| Crystal | Space group | System | observed | Theory | Remark | Result |
|---|---|---|---|---|---|---|
| NpPd2Ge2 | I4/mmm, No. 139 | (100) surface plane, 4.1 Å slab | - | DFT (LDA) | - | magnetic moment 0.8 μB/atom |
| V5Mo | Cmmm | - | - | HISS | doubtful: it relaxed to a cell whose proportions differ from the given one's by over 8% | theoretical bandgap energy 0.0 eV |
| silver thioarsenate (Ag3AsS4) | Pmn2_1, No. 31 | (100) surface plane, 7.7 Å slab | - | DFT-r2SCAN | - | electron affinity χ 4.2 eV |
| PtSiS | Pca2_1, No. 29 | (100) surface plane, 11.5 Å slab | - | WC | doubtful: it includes the strain energy of another functional's geometry | surface formation energy 1.4 J/m² |
| WPt2 | Immm | Ca substituting for Pt, 10% Ca | - | DFT (LDA) | - | average DOS within approximately ±0.4 eV of the Fermi level 0.656 states/eV per atom |
| Ag6Al | - | (101) thin film, ~9 Å thick ({771} of the parent cubic lattice), outermost Ag replaced by Au | - | DFT-PBEsol | - | theoretical bandgap energy 0.0 eV |
| SnGe13 | Imm2, No. 44 | Sn_Ge[0] center (site 6 of 7), Ge-rich case, periodic cell with 28 atoms | - | PET-OMAD-S (machine-learned potential) | - | formation energy 0.0 eV |
| Ca3Au2AgIn3 | P-62m | (10-10) surface, 6.8 Å film | - | DFT-r2SCAN | doubtful | average DOS within approximately ±0.2 eV of the Fermi level 0.491 states/eV per atom |
| WRhNi6 | I4/mmm, No. 139 | (100) surface plane, 9.1 Å slab | - | DFT-PBEsol | - | magnetic moment 0.1 μB/atom |
| LaIrGe | - | (001) thin film, roughly 10 angstroms thick, using the ordered phase's crystallographic axes | - | DFT-HSE06 | doubtful: this k-mesh is coarse for a metal | workfunction 3.5 eV |
| Ru2CoNi3Al6 | P3m1, No. 156 | Al_Ru[0] center (next to 8 Al, 3 Ni and 3 Ru), 48-atom supercell | - | DFT (LDA) | - | average DOS within approximately ±0.4 eV of the Fermi level 0.444 states/eV per atom |
| CrMoCN | P3m1, No. 156 | - | - | PET-OMat-S (machine-learned potential) | without LO-TO splitting | highest phonon wavenumber at q = 0 (without LO–TO splitting) 632 cm^-1 |
| LaZn2GaAl | Imm2, No. 44 | - | - | PET-MAD-S 1.6 (machine-learned potential) | - | polycrystalline shear modulus in the Voigt-Reuss-Hill approximation 42.71 GPa; VRH Young's modulus 108.0 GPa; Poisson's ratio νH in the Hill approximation 0.264; longitudinal sound speed in the polycrystalline material 4.608 km s⁻¹; S-wave velocity of the polycrystalline material 2.609 km s⁻¹; θD from elastic constants 321.5 K |
| MgNi2In4 | R-3m, No. 166 | (10-11) surface plane, 11.1 Å slab | - | PBEsol+DMFT | - | maximum PM-phase persistent d-shell moment 0.044 μB; largest instantaneous d-shell magnetic moment 0.933 μB; QP mass enhancement 1.110 |
| Mg2MnIBr5 | Cm, No. 8 | - | - | r2SCAN+rVV10 | doubtful | directionally averaged hole effective mass (harmonic mean) 1.149 m_0 |
| NbNi4Al5 | P4/mmm, No. 123 | - | - | MACE-MPA-0 (machine-learned potential) | - | polycrystalline shear modulus in the Voigt-Reuss-Hill approximation 77.30 GPa; VRH Young's modulus 201.8 GPa; stiffness matrix element C11 226.2 GPa; stiffness matrix element C12 135.0 GPa; stiffness matrix element C13 147.5 GPa; stiffness matrix element C33 241.8 GPa |
| Ca5Pd2 | C2/c, No. 15 | (001) surface plane, 3.8 Å slab | - | DFT-HSE06 | - | average DOS within approximately ±0.2 eV of the Fermi level 0.439 states/eV per atom |
| U2Pd2Sn | P4/mbm, No. 127 | (100) surface plane, 11.2 Å slab | - | DFT-PBEsol | - | workfunction 3.3 eV |
| Sc3NiAl3Si2 | P-62m, No. 189 | (10-10) surface plane, 17.0 Å slab | - | DFT-r2SCAN | - | surface formation energy 1.4 J/m² |
| Zr6MoAg | C2/m, No. 12 | (100) surface plane, 7.0 Å slab | - | r2SCAN+SOC | doubtful: it includes the strain energy of another functional's geometry | surface formation energy 1.7 J/m² |
| 8H-silicon carbide | P6_3mc, No. 186 | O_C center (site 3 of 4), 12.5% O-doped | undoped SiC (8H, P63mc): band gap 2.86 eV (indirect, exciton gap) | DFT-PBEsol | - | theoretical max. energy gap near EF 0.295 eV; theoretical ε(lowest unoccupied) − ε(highest occupied) 0.000 eV |
| Pb7SSe2Te4 | P1, No. 1 | Pb_i[0] center, 28-atom simulation cell, with respect to the elemental phases | - | DFT-PBEsol | - | formation energy 2.1 eV |
| Ba4SrCa2 | R-3m, No. 166 | - | - | PET-MAD-S 1.6 (machine-learned potential) | - | formation enthalpy 0.0 eV/atom |
| HfTaSe | P4/nmm, No. 129 | atomically thin sheet, 1-layer-thick film | - | rVV10 | doubtful | average DOS within approximately ±0.2 eV of the Fermi level 0.681 states/eV per atom |
| TiTaCo4Pt2 | Pmm2, No. 25 | Vac_Co[0] center (site 4 of 4), 32-atom simulation cell, with respect to the elemental phases | - | DFT-PBEsol | - | formation energy 1.7 eV |
| stannite CFTS | - | (100) surface plane, 13.5 Å slab | - | DFT-PBEsol | not the ground state | surface formation energy 0.8 J/m² |
| HfTiS4 | C2/m, No. 12 | - | - | r2SCAN+rVV10 | doubtful | electron band mass 0.58 m_0 |
| MnCu3N | Pm-3m | - | - | PET-OMat-S (machine-learned potential) | - | atomic volume 12 Å³/atom |
| Sr2Sn | - | (001) thin film, ~10 Å thick, outermost Sr replaced by Eu | - | HISS | - | largest local magnetic moment (spin contribution) 7.020 μB |
| In5GaAl2As8 | Amm2 | - | - | r2SCAN+rVV10 | - | electron band mass 0.05 m_0 |
| CrWN2 | Cm | - | - | vdW-DF-cx | - | average DOS within approximately ±0.4 eV of the Fermi level 0.464 states/eV per atom; largest local magnetic moment (spin contribution) 2.259 μB |
| SrIn2I4 | C2/m, No. 12 | (100) surface plane, 18.2 Å slab | - | DFT-HSE06 | - | theoretical bandgap energy 3.1 eV |